First-principles data

crystal & space group & method & result \\
\hline
TaNbAl₆ & No. 123 & r²SCAN & perceptual lightness L* 78; a* value 2; b* -2; chroma (C*ab) 3 \\
Ba3Sc2Ge4O14 & C2 & r²SCAN & electron DOS effective mass 0.47 m_0; conduction band effective density of states Nc at 300 K 8.1e+18 per cm³; energy distance from the lowest conduction band to the next 1.63 eV; hole effective mass mp* 20 m_0; hole DOS effective mass 13 m_0; effective valence band density of states (300 K) 1.2e+21 per cm³ \\
BaCuVS₃ & No. 63 & r²SCAN & Vzz(Ba) 5.85 ×10²¹ V/m²; ηQ(Ba) 0.40; magnitude of the Ba quadrupole coupling constant 33.4 MHz; max. NQR freq. (Ba) 17.1 MHz; Vzz(Cu) 1.79 ×10²¹ V/m²; ηQ(Cu) 0.15 \\
Sr₈Bi₅As & No. 82 & r²SCAN+rVV10 & plasma energy ħω_p 1.69 eV; root mean square (RMS) electron velocity on the Fermi surface 2.18 ×10⁵ m/s; ρλ 43.1 ×10⁻¹⁶ Ω m²; plasma frequency along the direction where it is lowest 1.64 eV; ħω_p (max) 1.71 eV; product of resistivity and electron mean free path along the most favourable axis 40.9 ×10⁻¹⁶ Ω m² \\